Simulation summary

compound; symmetry; system; theory; remark; result
HfO2; Pca21; Co on Hf's site; r2SCAN with HSE06 band edges; -; "zero-phonon line (ZPL) for electron capture at q = -1 3.70 eV; lattice relaxation energy for electron capture by the -1 charge state 1.09 eV; average phonon energy for electron capture in charge state -1 64 meV; lower-bound Huang-Rhys factor for capture of an electron by the defect with charge -1 17.1; classical energy barrier to non-radiative electron capture by the defect in charge state -1 1.55 eV; vertical emission energy for radiative electron capture by the -1 state 2.60 eV"
LuBiO3; C2/c; O_{i} defect; r2SCAN with HSE06 band edges; -; "zero-phonon line (ZPL) for hole capture at q = -1 2.10 eV; E_rel (h⁺ capture at q = -1) 1.63 eV; average phonon energy ⟨ħω⟩ for hole trapping at a defect of charge -1 16 meV; lower bound on the electron–phonon coupling strength (Huang–Rhys S) for hole capture at defect charge -1 99.9; crossing-point barrier for nonradiative multiphonon hole capture by the center in charge state -1 0.04 eV"
Te2SO7; Pmn21; C on O's site, site 4b at 0.24 0.91 0.87; r2SCAN+rVV10 with HSE06 band edges; further charges may be stable; "zero-phonon line (ZPL) for electron capture at q = +2 2.90 eV; lattice relaxation energy for electron capture by the +2 charge state 1.25 eV; average phonon energy for electron capture in charge state +2 47 meV; lower-bound Huang-Rhys factor for capture of an electron by the defect with charge +2 26.5; classical energy barrier to non-radiative electron capture by the defect in charge state +2 0.54 eV; vertical emission energy for radiative electron capture by the +2 state 1.65 eV"
ordered Mg0.125Cd0.875Te; F-43m; Cd_{i} defect; r2SCAN+rVV10 with HSE06 band edges; further charges may be stable; "zero-phonon line (ZPL) for hole capture at q = 0 1.35 eV; E_rel (h⁺ capture at q = 0) 0.17 eV; average phonon energy ⟨ħω⟩ for hole trapping at a defect of charge 0 17 meV; emission maximum assuming radiative hole capture by a center of charge 0 1.18 eV; spectral width of the emission at T = 300 K (h⁺ capture, initial q = 0) 0.23 eV"
Hf3O3N2; Cm; Nb_{Hf} defect, site 2a at 0.05 0 0.68; r2SCAN with HSE06 band edges; -; "zero-phonon line (ZPL) for hole capture at q = 0 3.17 eV; E_rel (h⁺ capture at q = 0) 0.75 eV; average phonon energy ⟨ħω⟩ for hole trapping at a defect of charge 0 78 meV; lower bound on the electron–phonon coupling strength (Huang–Rhys S) for hole capture at defect charge 0 9.6; crossing-point barrier for nonradiative multiphonon hole capture by the center in charge state 0 1.97 eV; emission maximum assuming radiative hole capture by a center of charge 0 2.43 eV"
Sr2RhTaO6; I4/m; W_{Ta} defect; r2SCAN with HSE06 band edges; -; "zero-phonon line (ZPL) for hole capture at q = 0 2.33 eV; E_rel (h⁺ capture at q = 0) 0.40 eV; average phonon energy ⟨ħω⟩ for hole trapping at a defect of charge 0 59 meV; emission maximum assuming radiative hole capture by a center of charge 0 1.93 eV; spectral width of the emission at T = 300 K (h⁺ capture, initial q = 0) 0.40 eV"
MgAl2O4 spinel; Fd-3m; V on Mg's site; r2SCAN with HSE06 band edges; -; "zero-phonon line (ZPL) for electron capture at q = +2 4.67 eV; lattice relaxation energy for electron capture by the +2 charge state 1.33 eV; average phonon energy for electron capture in charge state +2 93 meV; lower-bound Huang-Rhys factor for capture of an electron by the defect with charge +2 14.3; classical energy barrier to non-radiative electron capture by the defect in charge state +2 2.11 eV; vertical emission energy for radiative electron capture by the +2 state 3.35 eV"
orthorhombic Ba2SiO4; Pnma; C_{O} defect, site 4c at 0.49 0.25 0.58; r2SCAN with HSE06 band edges; -; zero-phonon line (ZPL) for electron capture at q = +1 3.66 eV
ordered In0.75Ga0.25P; P-43m; In_{i} defect; r2SCAN with HSE06 band edges; -; "zero-phonon line (ZPL) for electron capture at q = +2 0.94 eV; lattice relaxation energy for electron capture by the +2 charge state 0.13 eV; vertical emission energy for radiative electron capture by the +2 state 0.80 eV; emission FWHM at 300 K for electron capture in charge state +2 0.20 eV"
SrCa2BiN; P4/mmm; vanadium at the Ca position; r2SCAN+rVV10 with HSE06 band edges; further charges may be stable; zero-phonon line (ZPL) for electron capture at q = +2 0.44 eV
SiP2O7; P63/m; Nb on Si's site; r2SCAN with HSE06 band edges; further charges may be stable; zero-phonon line (ZPL) for hole capture at q = 0 4.11 eV
ZnZrNb2O8; P2; O vacancy, site 2e at 0.28 0.8 0.81; r2SCAN with HSE06 band edges; further charges may be stable; "zero-phonon line (ZPL) for hole capture at q = 0 3.69 eV; E_rel (h⁺ capture at q = 0) 1.52 eV; average phonon energy ⟨ħω⟩ for hole trapping at a defect of charge 0 37 meV; lower bound on the electron–phonon coupling strength (Huang–Rhys S) for hole capture at defect charge 0 41.1; crossing-point barrier for nonradiative multiphonon hole capture by the center in charge state 0 0.77 eV; emission maximum assuming radiative hole capture by a center of charge 0 2.17 eV"
β-SrNH; -; V_{H} defect; r2SCAN with HSE06 band edges; -; "zero-phonon line (ZPL) for electron capture at q = 0 2.00 eV; lattice relaxation energy for electron capture by the 0 charge state 0.77 eV; average phonon energy for electron capture in charge state 0 46 meV; lower-bound Huang-Rhys factor for capture of an electron by the defect with charge 0 16.7; classical energy barrier to non-radiative electron capture by the defect in charge state 0 0.49 eV; vertical emission energy for radiative electron capture by the 0 state 1.23 eV"
SnB4O7; Pmn21; B_{i} defect; r2SCAN with HSE06 band edges; further charges may be stable; "zero-phonon line (ZPL) for hole capture at q = +2 3.00 eV; E_rel (h⁺ capture at q = +2) 1.37 eV; average phonon energy ⟨ħω⟩ for hole trapping at a defect of charge +2 85 meV; crossing-point barrier for nonradiative multiphonon hole capture by the center in charge state +2 0.48 eV; emission maximum assuming radiative hole capture by a center of charge +2 1.63 eV; spectral width of the emission at T = 300 K (h⁺ capture, initial q = +2) 0.84 eV"
CsAgO; I4/mmm; Ag_{i} defect; r2SCAN+rVV10 with HSE06 band edges; -; "zero-phonon line (ZPL) for electron capture at q = +1 2.01 eV; lattice relaxation energy for electron capture by the +1 charge state 0.31 eV; average phonon energy for electron capture in charge state +1 30 meV; vertical emission energy for radiative electron capture by the +1 state 1.70 eV; emission FWHM at 300 K for electron capture in charge state +1 0.32 eV"
Tb3WO6(BO3); P63; V_{W} defect; r2SCAN with HSE06 band edges; further charges may be stable; "zero-phonon line (ZPL) for electron capture at q = -1 2.74 eV; lattice relaxation energy for electron capture by the -1 charge state 0.91 eV; average phonon energy for electron capture in charge state -1 70 meV; lower-bound Huang-Rhys factor for capture of an electron by the defect with charge -1 13.0; classical energy barrier to non-radiative electron capture by the defect in charge state -1 0.92 eV; vertical emission energy for radiative electron capture by the -1 state 1.83 eV"
NaBaP3O9; P212121; Ba_{Na} defect; r2SCAN with HSE06 band edges; -; "zero-phonon line (ZPL) for hole capture at q = -1 4.77 eV; E_rel (h⁺ capture at q = -1) 1.71 eV; average phonon energy ⟨ħω⟩ for hole trapping at a defect of charge -1 69 meV; crossing-point barrier for nonradiative multiphonon hole capture by the center in charge state -1 1.37 eV; emission maximum assuming radiative hole capture by a center of charge -1 3.06 eV; spectral width of the emission at T = 300 K (h⁺ capture, initial q = -1) 0.87 eV"
cubic double perovskite Sr2AlNbO6; -; W_{Nb} defect; r2SCAN with HSE06 band edges; further charges may be stable; zero-phonon line (ZPL) for hole capture at q = 0 3.78 eV
Sr3InRhO6; R-3c; Fe on Rh's site; r2SCAN with HSE06 band edges; -; "zero-phonon line (ZPL) for hole capture at q = -1 2.72 eV; E_rel (h⁺ capture at q = -1) 0.80 eV; average phonon energy ⟨ħω⟩ for hole trapping at a defect of charge -1 58 meV; lower bound on the electron–phonon coupling strength (Huang–Rhys S) for hole capture at defect charge -1 13.7; crossing-point barrier for nonradiative multiphonon hole capture by the center in charge state -1 1.16 eV; emission maximum assuming radiative hole capture by a center of charge -1 1.92 eV"
zincblende Ge0.5Si0.5; -; Mn_{i} defect; hybrid DFT (HSE06); -; "zero-phonon line (ZPL) for electron capture at q = +2 0.73 eV; lattice relaxation energy for electron capture by the +2 charge state 0.10 eV; average phonon energy for electron capture in charge state +2 34 meV; vertical emission energy for radiative electron capture by the +2 state 0.63 eV; emission FWHM at 300 K for electron capture in charge state +2 0.18 eV"
K3NaTh2O6; C2/c; V on Th's site, site 4e at 0 0.25 0.25; r2SCAN with HSE06 band edges; -; "zero-phonon line (ZPL) for hole capture at q = 0 2.67 eV; E_rel (h⁺ capture at q = 0) 1.07 eV; average phonon energy ⟨ħω⟩ for hole trapping at a defect of charge 0 55 meV; lower bound on the electron–phonon coupling strength (Huang–Rhys S) for hole capture at defect charge 0 19.5; crossing-point barrier for nonradiative multiphonon hole capture by the center in charge state 0 0.60 eV; emission maximum assuming radiative hole capture by a center of charge 0 1.60 eV"
SrNb2O6; P21/c; Nb_{i} defect; r2SCAN with HSE06 band edges; further charges may be stable; "zero-phonon line (ZPL) for hole capture at q = +3 3.25 eV; E_rel (h⁺ capture at q = +3) 1.02 eV; average phonon energy ⟨ħω⟩ for hole trapping at a defect of charge +3 66 meV; emission maximum assuming radiative hole capture by a center of charge +3 2.23 eV; spectral width of the emission at T = 300 K (h⁺ capture, initial q = +3) 0.66 eV"
Sr2(NO3)(OH)3; P-62m; V_{H} defect; r2SCAN with HSE06 band edges; -; zero-phonon line (ZPL) for hole capture at q = -1 2.97 eV
Ba2LaTaO6; C2/m; W_{Ta} defect; r2SCAN with HSE06 band edges; further charges may be stable; zero-phonon line (ZPL) for hole capture at q = 0 4.04 eV